DFT results

Formula & System & Theory & Result \\
\hline
CO/Pt(111), clean surface & molecular adsorption, coverage 0.94 nm⁻² & vdW-DF2 & shortest bond from adsorbate C to surface Pt 2.17 Å \\
cyclo[CH2CH2CHCHCH] on Si-terminated PtSi(011) (axes b < a < c) & - & rev-vdW-DF2 & shortest bond from adsorbate C to surface Pt 2.29 Å; shortest bond from adsorbate C to surface Si 1.90 Å; longest C-C bond length within the adsorbate 1.55 Å \\